{"compound": "gadolinium digermanate", "space_group": "Fd-3m", "system": "temperature: 300, mass of: Gd, mass: 45.0", "method": "Boltzmann equation in r²SCAN, with Gd's mass set to 45", "remark": "without scattering by spins", "lattice thermal conductivity along b at 300 K by the Boltzmann equation in r2SCAN, with one element's mass changed [W/(m K)]": 7.63, "lattice thermal conductivity along c at 300 K by the Boltzmann equation in r2SCAN, with one element's mass changed [W/(m K)]": 7.63}
{"compound": "CrVO4-type vanadium(III) orthophosphate", "space_group": "Cmcm", "system": "temperature: 300, mass of: V, mass: 109.0", "method": "Boltzmann equation in r²SCAN, with V's mass set to 109", "remark": "without scattering by spins", "lattice thermal conductivity along b at 300 K by the Boltzmann equation in r2SCAN, with one element's mass changed [W/(m K)]": 17.39, "lattice thermal conductivity along c at 300 K by the Boltzmann equation in r2SCAN, with one element's mass changed [W/(m K)]": 14.89}
{"compound": "CuPtO2", "space_group": "Pmna", "system": "temperature: 300, mass of: Pt, mass: 55.9", "method": "Boltzmann equation in r²SCAN+rVV10, with Pt's mass set to 55.9", "remark": "without scattering by spins", "lattice thermal conductivity along b at 300 K by the Boltzmann equation in r2SCAN, with one element's mass changed [W/(m K)]": 45.50, "lattice thermal conductivity along c at 300 K by the Boltzmann equation in r2SCAN, with one element's mass changed [W/(m K)]": 48.88}